{"formula": "chlorinated (1̄11) surface of monoclinic HfO₂ with terminal and bridging Cl coverages of 2.3 and 6.9 nm⁻², respectively", "case": "reaction Cl* + Hf(OtBu)4 → OtBu* + HfCl(OtBu)3 (Hf(OtBu)4 = tetrakis(tert-butoxo)hafnium), 1.31 nm² cell, gas at 10 Pa", "xc": "transition-state theory on rev-vdW-DF2//r2SCAN+rVV10", "remark": "this method missed its lab check on sticking probabilities; a higher saddle may lie on the way; crowded by its periodic images; includes the strain of a crowded layer", "Arrhenius activation energy of the reaction from the adsorbed state at 250 °C [eV]": 2.24, "base-10 logarithm of the unimolecular rate constant from the adsorbed state in s⁻¹ at 250 °C": -12.9, "decadic logarithm of the reverse reaction rate constant, k in s⁻¹, at 250 °C": -12.6, "log10 of the reactive sticking coefficient at 250 °C": -24.7}
{"formula": "NH₂/NH-terminated amorphous Si₃N₄ (4.3 NH₂/nm², 4.3 NH/nm²)", "case": "reaction N-H* + HfCl4 → N-HfCl3* + HCl at a full inhibitor layer of pinacolborane (bound by HBpin + H* → BC6H12O2* + H2; 1.7 per nm²), 1.16 nm² cell, gas at 10 Pa", "xc": "transition-state theory on r2SCAN+rVV10", "remark": "not checked against measurements; an unconfirmed saddle; its edge-sharing tetrahedra may be unusually reactive; one patch of a glass that a learned potential made; the slab has a lower form; with estimated vibrations", "Arrhenius activation energy of the reaction from the adsorbed state at 250 °C [eV]": 1.26, "log10 of the attempt frequency for reaction from the adsorbed state in s⁻¹ at 250 °C": 13.1, "base-10 logarithm of the unimolecular rate constant from the adsorbed state in s⁻¹ at 250 °C": 0.9, "decadic logarithm of the reverse reaction rate constant, k in s⁻¹, at 250 °C": 10.3, "log10 of the reactive sticking coefficient at 250 °C": -1.8}
{"formula": "clean W(110) surface", "case": "reaction Hf(MeCp)2Me2 → C14H19Hf* + H* (by C-H scission; Hf(MeCp)2Me2 = dimethylbis(methylcyclopentadienyl)hafnium) at a full inhibitor layer of acetylacetone (enol) (bound by Hacac → C5H7O2* + ½ H2; 2.7 per nm²), 1.48 nm² cell, gas at 10 Pa", "xc": "transition-state theory on optB88-vdW//r2SCAN+rVV10", "remark": "not checked against measurements; with estimated vibrations", "Arrhenius activation energy of the reaction from the adsorbed state at 250 °C [eV]": 1.81, "base-10 logarithm of the unimolecular rate constant from the adsorbed state in s⁻¹ at 250 °C": -6.1, "log10 of the reactive sticking coefficient at 250 °C": -17.4}
{"formula": "clean Ru(0001) surface", "case": "reaction C5H9O2* + H2 → tBuCOOH + H* at a full inhibitor layer of pivalic acid (bound by tBuCOOH → C5H9O2* + ½ H2; 3.8 per nm²), 1.57 nm² cell, gas at 10 Pa", "xc": "transition-state theory on r2SCAN+rVV10", "remark": "this method missed its lab check on layers' densities and losses; a bond of the adsorbed molecule is much longer than in the gas", "Arrhenius activation energy of the reaction from the adsorbed state at 250 °C [eV]": 0.68, "log10 of the attempt frequency for reaction from the adsorbed state in s⁻¹ at 250 °C": 12.8, "base-10 logarithm of the unimolecular rate constant from the adsorbed state in s⁻¹ at 250 °C": 6.2}
{"formula": "clean Cu(111) surface", "case": "reaction HfCp(OMe)3 → Hf(C5H5)(OMe)2* + OMe* (HfCp(OMe)3 = (cyclopentadienyl)trimethoxohafnium) at a full inhibitor layer of acetylacetone (enol) (bound by Hacac → C5H7O2* + ½ H2; 2.7 per nm²), less one molecule per cell,, 1.48 nm² cell, gas at 10 Pa", "xc": "transition-state theory on optB88-vdW//r2SCAN+rVV10", "remark": "not checked against measurements; a lower path may exist; the inhibitors move aside, over an unknown barrier; with estimated vibrations", "Arrhenius activation energy of the reaction from the adsorbed state at 250 °C [eV]": 0.75, "base-10 logarithm of the unimolecular rate constant from the adsorbed state in s⁻¹ at 250 °C": 5.8, "decadic logarithm of the reverse reaction rate constant, k in s⁻¹, at 250 °C": 11.7, "log10(forward TOF / s⁻¹) at 250 °C, without the back reaction": -3.5}
{"formula": "a-SiO₂ (4.1 OH/nm²)", "case": "reaction O-H* + HfCl4 → O-HfCl3* + HCl at a full inhibitor layer of phenol (bound by phenol + OH* → C6H5O* + H2O; 4.1 per nm²), less one molecule per cell,, 1.45 nm² cell, gas at 10 Pa", "xc": "transition-state theory on ωB97M-V//r2SCAN+rVV10", "remark": "not checked against measurements; one patch of a glass that a learned potential made; the slab has a lower form; with estimated vibrations", "Arrhenius activation energy of the reaction from the adsorbed state at 250 °C [eV]": 1.02, "base-10 logarithm of the unimolecular rate constant from the adsorbed state in s⁻¹ at 250 °C": 1.5, "decadic logarithm of the reverse reaction rate constant, k in s⁻¹, at 250 °C": 7.0, "log10 of the reactive sticking coefficient at 250 °C": -9.3}
{"formula": "clean TiN(100)", "case": "reaction Mo(cht)(CO)3 → C10H7MoO3* + H* (by C-H scission, on the surface's metal atoms; Mo(cht)(CO)3 = tricarbonyl(cycloheptatriene)molybdenum) at a full inhibitor layer of aniline (bound by aniline → C6H6N* + ½ H2; 4.5 per nm²), 1.78 nm² cell, gas at 10 Pa", "xc": "transition-state theory on r2SCAN+rVV10", "remark": "not checked against measurements; from a constrained structure, not a true saddle; other bonds change too; with estimated vibrations", "Arrhenius activation energy of the reaction from the adsorbed state at 250 °C [eV]": 4.37, "log10 of the attempt frequency for reaction from the adsorbed state in s⁻¹ at 250 °C": 10.8, "base-10 logarithm of the unimolecular rate constant from the adsorbed state in s⁻¹ at 250 °C": -31.2, "log10 of the reactive sticking coefficient at 250 °C": -45.3}